| Crystal | System | Functional | Remark | Result |
|---|---|---|---|---|
| a-InGaZnO4 (cooling rate 270 K/ps) | hydroxyl's O at interstitial H (charge +1) | HSE06 ΔSCF on r2SCAN geometries | a learned potential made the glass; some sites include a lasting rearrangement of the glass | 1σ scatter in ΔEB(O 1s) over 32 sites 0.50 eV |
| amorphous phase of In-Ga-Zn-O with 4:2:3 cation stoichiometry | O atom (of those within 4 Å) whose 1s level changes most at an O vacancy holding one H (charge -1; with two electrons trapped on metals) | LAK ΔSCF on r2SCAN geometries | not checked against measurements; a learned potential made the glass; most sites may ionize in a larger cell; some sites include a lasting rearrangement of the glass; most sites are probably less stable than at charge +1 | 1σ scatter in ΔEB(O 1s) over 15 sites 0.56 eV |